First-principles data

* InGaZnO4 (amorphous), Ga atom (with a share of the trapped electrons; neighbours O at 1.84, 1.84 and 1.94 Å; nearest metal Ga at 2.60 Å; 2.92 Å from the defect) at an O vacancy holding one H (charge -1; as H on metal; the missing O was bonded to 1 In, 1 Ga and 1 Zn; nearest metals Zn at 2.0 Å, In at 2.1 Å, Ga at 2.2 Å, Ga at 2.6 Å and Ga at 2.9 Å): r2SCAN ΔSCF (remark: not checked against measurements; a learned potential made the glass; it may ionize in a larger cell; metals trap two of the electrons, and in HSE06 such forms are almost never as stable as charge +1; without the cell's charged background, about 0.2 eV higher per unit of positive charge) core-level Ga 2p binding-energy shift (relative to its element's mean in the defect-free film) -0.68 eV